Calculated properties

* a-Ga-Zn-O (cation ratio Ga:Zn = 1:1), Ga atom (bonded to 4 O at 1.80 to 1.89 Å), defect-free, melt-quenched sample 8: LAK on r2SCAN geometries (remark: such values missed their lab check; a learned potential made the glass) NQCC C_Q for Ga-71 -16.8 MHz
* a-Ga-Zn-O (cation ratio Ga:Zn = 1:2), Ga atom (bonded to 4 O; 3.46 Å from the defect) at interstitial H (charge -1; as H on metal; nearest metals Ga at 1.6 Å, Zn at 2.9 Å, Zn at 3.1 Å, Ga at 3.2 Å and Zn at 3.4 Å): HSE06 on r2SCAN geometries (remark: such values missed their lab check; a learned potential made the glass; usually not the lowest form at this charge) NQCC C_Q for Ga-71 14.5 MHz
* amorphous In-Ga-Zn-O (In:Ga:Zn = 1:2:1), Ga atom (bonded to 5 O at 1.90 to 1.99 Å), defect-free, melt-quenched sample 6: r2SCAN with semicore states (remark: such values missed their lab check; a learned potential made the glass) NQCC C_Q for Ga-71 -14.6 MHz
* amorphous In-Ga oxide (In:Ga = 1:2), Ga atom (bonded to 4 O at 1.84 to 1.87 Å), defect-free, quenched sample 5: r2SCAN with semicore states (remark: such values missed their lab check; a learned potential made the glass) NQCC C_Q for Ga-71 -20.1 MHz
* a-Ga-Zn-O (cation ratio Ga:Zn = 2:1), Ga atom (bonded to 5 O; to 4 O without the defect; 3.29 Å from the defect) at an O vacancy (charge +2; the missing O was bonded to 2 Ga and 1 Zn; nearest metals Ga at 1.9 Å, Ga at 2.0 Å, Zn at 2.0 Å, Zn at 3.2 Å and Ga at 3.3 Å): HSE06 on r2SCAN geometries (remark: such values missed their lab check; a learned potential made the glass; includes a lasting rearrangement of the glass) NQCC C_Q for Ga-71 -11.3 MHz
* a-Ga-Zn-O (cation ratio Ga:Zn = 5:1), Ga atom (bonded to 4 O at 1.85 to 1.89 Å), defect-free, melt-quenched sample 6: r2SCAN with semicore states (remark: such values missed their lab check; a learned potential made the glass; the sign means little, as η is near 1) NQCC C_Q for Ga-71 -16.6 MHz
* amorphous In-Ga-Zn-O (In:Ga:Zn = 1:4:1), Ga atom (bonded to 5 O; to 4 O without the defect; 3.90 Å from the defect) at an O vacancy holding two H (charge +2; as one H on metal and a hydroxyl; the missing O was bonded to 1 In, 1 Ga and 1 Zn; nearest metals Ga at 2.0 Å, In at 2.2 Å, Zn at 2.2 Å, Ga at 3.2 Å and Ga at 3.8 Å): HSE06 on r2SCAN geometries (remark: such values missed their lab check; a learned potential made the glass) NQCC C_Q for Ga-71 -27.1 MHz
* amorphous In-Ga-Zn oxide (In:Ga:Zn = 3:2:1), Ga atom (bonded to 5 O at 1.89 to 2.07 Å), defect-free, quenched sample 8: r2SCAN with semicore states (remark: such values missed their lab check; a learned potential made the glass) NQCC C_Q for Ga-71 7.4 MHz